Computed values

1. low-density amorphous InGaZnO₄ (5.24 g/cm³), O atom (bonded to 1 In, 1 Ga and 2 Zn; 3.03 Å from the defect) at an O vacancy (charge 0; the missing O was bonded to 1 In, 1 Ga and 2 Zn; nearest metals Ga at 1.5 Å, In at 1.9 Å, Zn at 2.4 Å, Zn at 2.5 Å and Zn at 3.6 Å): LAK on r²SCAN geometries (remark: such values missed their lab check; a learned potential made the glass) ¹⁷O quadrupole coupling constant (C_Q) 3.84 MHz
2. amorphous Ga-Zn oxide (Ga:Zn = 1:1), Ga atom (neighbours O at 1.87, 1.89, 1.91, 1.96 and 2.14 Å; nearest metal Zn at 2.78 Å; 4.55 Å from the defect) at an O vacancy (charge +1; the missing O was bonded to 1 Ga and 3 Zn; nearest metals Ga at 1.9 Å, Zn at 2.5 Å, Zn at 2.6 Å, Zn at 2.7 Å and Ga at 3.6 Å): r²SCAN (remark: not checked against measurements; a learned potential made the glass; this method's Ga and In couplings were 30 to 70% too small in two measured radicals; the isotropic part lacks core polarization; this form is never the stable one in HSE06) ⁶⁹Ga isotropic hyperfine coupling constant 78.3 MHz, ⁶⁹Ga hyperfine tensor principal component with the smallest absolute value 74.5 MHz, principal value of A(⁶⁹Ga) with the second-largest magnitude 75.1 MHz, ⁶⁹Ga HFC tensor principal value of greatest magnitude 85.2 MHz
3. gaseous GeH(NMe2)2, name: bis(dimethylamido)hydridogermanium: ωB97M-V//ωB97X-D3(BJ) proportion of Ge 4p character in the extra electron's orbital in the optimised anion structure 54 %, proportion of Ge 4s character in the extra electron's orbital in the optimised anion structure 20 %, proportion of N 2p character in the extra electron's orbital in the optimised anion structure 11 %, proportion of H 1s character in the extra electron's orbital in the optimised anion structure 9 %, RMS radius of the excess-electron orbital in the relaxed anion 1.9 angstrom
4. polar orthorhombic (Pca21) Hf₀.₅Zr₀.₅O₂ with Y on 3.12% of the cation sites and H on 1.56% of the anion sites, σ = 0, Zr₁₆Hf₁₅YO₆₃H SQS (one configuration), monodomain, direction 1 = longest axis, direction 3 = +P defined from the fluorite structure: LDA (remark: not checked against measurements) piezoelectric constant e33 -1.59 C m⁻², piezoelectric constant e31 -1.13 C m⁻², piezoelectric constant e32 -1.50 C m⁻², piezoelectric constant e15 -0.14 C m⁻², piezoelectric constant e24 0.72 C m⁻²
5. gas-phase dissociative ionization e⁻ + RhCp(CO)2 → Rh(CO)2 + Cp⁺ + 2 e⁻: B2GP-PLYP-D3(BJ)//ωB97X-D3(BJ) (remark: not checked against measurements) thermochemical threshold at 0 K 12.28 eV
6. pristine (111) facet of Cu, ordered monolayer of the sulfonic acid C12H26O3S (R-SO3H → RSO3* + ½ H2, R = dodecyl), 4.55 molecules/nm², 1 per cell: BEEF-vdW on rev-vdW-DF2 geometries (remark: this kind of calculation missed its lab check; such changes were mostly too negative) WF shift vs. uncoated substrate -1.26 eV
7. a Ga dangling bond (backed by three N) near the interface of Si3N4 on the polar faces of GaN, 0.6 Å into the GaN from interface 1, the Ga face, (0001), of GaN against Si3N4, total charge 0, reaction: Ga-H → bare Ga + H on a nearby anion: HISS (remark: one path at one site in one model; not checked against measurements) energy of reaction (final minus initial state) 1.50 eV
8. reaction MoO₂(C₂H₅)I* + H* → MoO₂I* + C₂H₆* on the Mo(110) surface: harmonic transition-state theory on optB88-vdW//rev-vdW-DF2 (remark: the same calculation in rev-vdW-DF2 missed its lab check on barriers; only an estimate, as no saddle converged) base-10 logarithm of the per-site forward rate constant in s⁻¹ at 200 °C and unit coverages 4.5, base-10 logarithm of the per-site forward rate constant in s⁻¹ at 300 °C and unit coverages 6.4, base-10 logarithm of the per-site forward rate constant in s⁻¹ at 400 °C and unit coverages 7.8
9. Si₀.₅Ge₀.₅(100)-(2×1) with one H per dimer atom, etch step (*Ge)2(*SiH)GeF + HF(g) → (*Ge)2GeF2 + *SiH2 (HF breaking the Ge-Si dimer bond), simulation cell with a 1.22 nm² cross-section parallel to the surface: transition-state theory on r²SCAN+rVV10 (remark: this method missed its lab check on barriers; one random arrangement of the alloy) log10 of the rate per empty site in s⁻¹ for gas-phase reactant at 1 Torr crossing the barrier at 25 °C -14.1, log10 of the rate per empty site in s⁻¹ for gas-phase reactant at 1 Torr crossing the barrier at 250 °C -6.7, log10 of the rate per empty site in s⁻¹ for gas-phase reactant at 1 Torr crossing the barrier at 600 °C -2.6, log10 of the rate coefficient in s⁻¹ for crossing the activation barrier from the adsorbed state, 25 °C -11.8, log10 of the rate coefficient in s⁻¹ for crossing the activation barrier from the adsorbed state, 250 °C -1.3, log10 of the rate coefficient in s⁻¹ for crossing the activation barrier from the adsorbed state, 600 °C 4.3
10. beta-gallium sesquioxide (space group C2/m, No. 12), K in an interstitial position, ground-state configuration along the migration path: r²SCAN (remark: a rival form or path lies close; not checked against measurements) relaxation volume for q = +1, E_F at the VBM 21.3 Å^3, charge-state +1 relaxation volume, Fermi level pinned to the conduction band edge 28.5 Å^3
11. V_O + N near the interface of a-Al₂O₃ on a-InGaZnO₄, 2.4 Å deep in a-InGaZnO₄, measured from interface 1: r²SCAN (remark: one site in one model; the glass itself may hold the carrier; a nearby site is lower; a lower state of another sort isn't counted; includes a wider rearrangement of the stack; its depth differs with its charge; the same calculation in HSE06 missed its lab check) (+3/+2) charge transition level above the VBM of amorphous InGaZnO₄ 0.88 eV
12. amorphous SiO₂ with 4.1 OH/nm², reaction OH* + triazole → C2H2N3* + H2O (triazole = 1,2,4-triazole), cell footprint 1.45 nm²: HSE06-D3(BJ)//r²SCAN+rVV10 (remark: not checked against measurements; one patch of a glass that a learned potential made; the slab has a lower form) E(adsorbed products) − E(separated reactants) -0.31 eV, overall energy change of reaction from isolated reactants to isolated products 0.43 eV, annealed-surface reaction energy, separated reactants to separated products 0.24 eV, by-product desorption energy 0.73 eV
13. calcium and zirconium co-doped AlN, hexagonal BN-like polymorph with planarity enforced, 8.33% and 8.33% of cation sites respectively, unstressed, disorder represented by a single Al₄₀Ca₄Zr₄N₄₈ quasirandom cell: r²SCAN+rVV10 ECN(Al) 4.4, mean bond length of aluminum atoms 1.959 angstrom, ECN(Ca) 4.9, mean bond length of calcium atoms 2.224 angstrom, ECN(Zr) 4.8, mean bond length of zirconium atoms 2.101 angstrom
14. Sn on Zn's site near the interface of amorphous Al2O3 on amorphous InGaZn4O7, 6.8 Å into the amorphous InGaZn4O7 from interface 1: HISS (remark: one site in one model; shallow levels aren't counted) stable defect charge from VBM to CBM of amorphous InGaZn₄O₇ 2 e
15. Σ3 [11̄0] (110)/(114) asymmetrical tilt grain boundary in bcc niobium: r²SCAN radius of the largest interstitial hole, to the nearest nucleus 2.03 angstrom
16. Si(111) terminated with one H per outermost Si atom, etch step (*Si)GeCl3 + Cl(g) → *Si• + GeCl4(g) (Cl• breaking the last Ge-Si back bond, from the Ge side), simulation cell with a 1.15 nm² cross-section parallel to the surface: HSE06-D3(BJ)//r²SCAN+rVV10 with a ωB97M-V cluster correction (remark: not checked against measurements; its electronic state is in doubt) E_des of the gaseous product 0.46 eV
17. gas-phase dissociative electron attachment e⁻ + SiH3(NHtBu) → SiH2(NHtBu) + H⁻: B2GP-PLYP-D3(BJ)//ωB97X-D3(BJ) (remark: not checked against measurements) thermochemical threshold at 0 K 3.23 eV
18. amorphous oxide with a metal composition of In:Ga:Zn = 1:3:6, O atom (bonded to 1 In, 1 Ga and 1 Zn at 1.83 to 2.18 Å), quenched structure 3, no defects: LAK on r²SCAN geometries (remark: such values missed their lab check; a learned potential made the glass) ¹⁷O quadrupole coupling constant (C_Q) 4.90 MHz
19. the reaction COOH* → COH* + O* on Rh(111): optB88-vdW//rev-vdW-DF2 (remark: not checked against measurements) reaction energy with each species adsorbed separately -0.04 eV
20. activated complex of the gas-phase reaction in which SiHCl₃ silylates MoCl₄ to yield Mo(SiCl₃)Cl₃ and HCl, on the triplet surface: ωB97X-V absolute value of the imaginary frequency 841 cm⁻¹, length of the additional Mo-H bond between the two reactants 1.84 angstrom, Mo–H Mayer BO (additional inter-reactant bond) 0.30, Σq_Hirshfeld (atoms of reactant 1) -0.10 e, fragment spin population of reactant 1 1.97
21. gaseous PtOCl2⁻, doublet, anion of: dichlorooxoplatinum: r²SCAN-D4//ωB97X-D3(BJ) electronic energy of the quartet relative to the doublet 0.06 eV
22. gaseous HfH2F2, name: difluorodihydridohafnium: B2GP-PLYP-D3(BJ)//ωB97X-D3(BJ) (remark: not checked against measurements) first vertical ionization energy 11.30 eV, adiabatic ionization potential with rearrangement of the cation 9.27 eV, VEA 0.10 eV, adiabatic electron affinity EA_ad 0.27 eV, anion vertical electron detachment energy (VEDE) 0.97 eV
23. lanthanum-doped ZrO₂ in the polar Pca2_1 phase, La on 6.25% of cation sites with compensating V_O on 1.56% of O sites, (111) film, biaxial strain ε = -3%, one quasi-random cation arrangement in a Zr₃₀La₂O₆₃ cell: r²SCAN+rVV10 (remark: not checked against measurements) lattice parameter a 5.233 angstrom, unit-cell parameter b 5.051 angstrom, cell parameter c 5.109 angstrom
24. α-aluminum(III) oxide (space group R3̄c, No. 167), Cu in an interstitial position, charge +3, spin 1, about S6 symmetry, nucleus: Al with 6 O at 1.80 to 1.98 Å, 2.28 Å from the atom with the most spin, mean of 2 alike: DD-PBE0 on HSE06 geometries (remark: the isotropic part lacks core polarization) isotropic ²⁷Al HFCC -6.21 MHz, ²⁷Al dipolar hyperfine coupling b (A_∥ = a_iso + 2b) 0.63 MHz